{"formula": "Sr2Cu4InGe3", "sg": "P-4m2", "case": "neutral Cu vacancy (site 1 of 3), 30-atom cell, from the pure elements", "xc": "r2SCAN", "remark": "doubtful", "formation energy E_f [eV]": 0.93}
{"formula": "tetragonal AgRbF3", "sg": "I4/mcm, no. 140", "case": "O atom occupying a F lattice site (OF) (site 2 of 2), 4.17% O doping", "xc": "PBEsol", "a [Å]": 6.179, "c-axis lattice parameter [Å]": 8.541, "mean dopant–neighbour distance over the 2 closest atoms [Å]": 2.009, "per-atom volume change ΔV/V0 [%]": -0.531}
{"formula": "trigonal CrMoC", "sg": "P3m1, no. 156", "case": "(11-20) surface plane, 5.9 Å thin film", "xc": "HSE06", "theoretical energy gap [eV]": 0.00}
{"formula": "monoclinic Fe2Rh2Ca2AsP3", "sg": "C2, no. 5", "xc": "LDA", "remark": "doubtful: it includes the strain energy of another functional's geometry", "alloy formation enthalpy from the I-4m2 parent compounds CaRhFeP2 and CaRhFeAs2 [meV per atom]": 3.863}
{"formula": "trigonal Zr6N6TeS2", "sg": "P-31m, no. 162", "xc": "PET-OMAD-S (machine-learned potential)", "speed of sound (shear waves, polycrystal) [km s⁻¹]": 3.608, "elastic-constant Debye temperature TD [K]": 485.4}
{"formula": "monoclinic Nb13Sc2Ta15C15", "sg": "Cm, no. 8", "case": "long dopant–dopant distance", "xc": "r2SCAN", "shortest Sc–Sc distance [Å]": 7.629}
{"formula": "Na4Ag2PSb", "sg": "Amm2", "case": "Si substituting for Sb, 1 in 4", "xc": "PBEsol", "remark": "doubtful: the moment doesn't fit the electron count, so bands are partly filled on this k-mesh", "total spin magnetic moment of the cell [μB]": 0.772, "largest local spin magnetic moment μ_spin [μB]": 0.160}
{"formula": "tetragonal Co3FeSc4", "sg": "I4/mmm, no. 139", "case": "Ga atom occupying a Co lattice site (GaCo) (site 1 of 2), 1/12 substitution", "xc": "PBEsol", "substitution energy [eV]": -0.34}
{"formula": "Bi2Sb4Se3Te6", "sg": "P1", "case": "As substituting for Se (next to 1 Bi and 5 Sb), 1 in 6", "xc": "rVV10", "theoretical E_gap (HOMO-LUMO) [eV]": 0.000}
{"formula": "tetragonal Cu2Ni5Ti", "sg": "I4/mmm, no. 139", "case": "neutral vacant Cu site (VCu), 32-atom cell, μi = μi(pure element)", "xc": "r2SCAN", "formation energy E_f [eV]": 1.53}
{"formula": "monoclinic CaOBr", "sg": "C2/m, no. 12", "case": "2D sheet, layer count 1", "xc": "r²SCAN+D3(BJ)", "ionization potential [eV]": 7.77}
{"formula": "SrAu11Cu", "sg": "P-1", "case": "neutral H interstitial, 26-atom cell", "xc": "r2SCAN", "N(E) within ~0.4 eV of EF [states/eV per atom]": 0.247}
{"formula": "L21 AlCo2Ti", "case": "Re atom occupying a Ti lattice site (ReTi), 1/8 substitution", "xc": "OFR2", "remark": "doubtful: it includes the strain energy of another functional's geometry", "substitution energy [eV]": 1.69}
{"formula": "AuBa2Sb", "case": "(110)-oriented film, thickness t ≈ 12 Å (ordered-cell indices), As substitution at the outermost Sb sites", "xc": "HSE06", "theoretical Eg^dir [eV]": 1.016}
{"formula": "tetragonal MoTa2Si2", "sg": "P4/mbm, no. 127", "case": "Al atom occupying a Si lattice site (AlSi), 1/12 substitution", "xc": "HSE06", "N(E) within ~0.4 eV of EF [states/eV per atom]": 0.433}
{"formula": "tetragonal Al2ZnSc3", "sg": "P4/mmm, no. 123", "case": "(110) surface plane, 4.6 Å thin film", "xc": "HSE06", "remark": "doubtful: the cells may differ in a second way, such as a distortion that only some of them made, so their differences needn't come from the stated change", "work function [eV]": 3.43}
{"formula": "monoclinic CdPb2O2I2", "sg": "C2/m, no. 12", "xc": "HSE06", "theoretical energy gap [eV]": 3.03}
{"formula": "hexagonal RhIrTa", "sg": "P6_3/mmc, no. 194", "case": "neutral vacant Rh site (VRh), 36-atom cell, μi = μi(pure element)", "xc": "N12", "remark": "doubtful: it includes the strain energy of another functional's geometry", "formation energy E_f [eV]": 1.06}
{"formula": "Hf3ZrRh2", "sg": "P4/mmm", "case": "(110) surface, 6.9 Å film", "xc": "r2SCAN", "work function [eV]": 3.92}
{"formula": "cubic Pd6BBi2", "sg": "Fm-3m, no. 225", "case": "(111) surface plane, 9.6 Å thin film", "xc": "vdW-DF", "remark": "doubtful: it includes the strain energy of another functional's geometry", "surface energy σ [J m-2]": 0.68}
{"formula": "monoclinic Zn7Ir5Sr", "sg": "C2, no. 5", "case": "Mg atom occupying a Zn lattice site (MgZn) (next to 4 Ir and 6 Zn), 1/14 substitution", "xc": "HSE06", "substitution energy [eV]": 0.15}
{"formula": "trigonal Bi2ZrHf3P2", "sg": "P3m1, no. 156", "xc": "PET-OMAD-S (machine-learned potential)", "heat of formation [eV/atom]": -0.93}
{"formula": "monoclinic In2ScYN4", "sg": "P2_1/m, no. 11", "case": "Sr atom occupying an Y lattice site (SrY), 1/4 substitution", "xc": "r2SCAN", "substitution energy [eV]": 3.80}
{"formula": "orthorhombic CrTi3N4", "sg": "Cmmm, no. 65", "xc": "r2SCAN", "atomic volume [Å^3/atom]": 9.4}